First-principles data

compound & symmetry & system & method & result \\
\hline
(11-20) CoAg surface & #187 & 8.0-Å-thick slab & GGA-PBEsol & mean nearest-neighbour (NN) spacing 2.437 Å; z_max − z_min of the slab's atomic positions 7.098 Å; smallest interatomic separation 2.215 Å \\
ordered LiSe0.25S0.75 & #156 & - & LDA & mean atomic volume 16.0 Å³/atom \\
ordered Ba0.5Sr0.5Zr0.5Ti0.5O3 & #82 & - & MACE-MPA-0 (machine-learned potential) & ΔHf -3.31 eV atom⁻¹ \\
(010) Y2O3 surface & #60 & 8.7-Å-thick slab & GGA-PBE & ionization potential 5.30 eV \\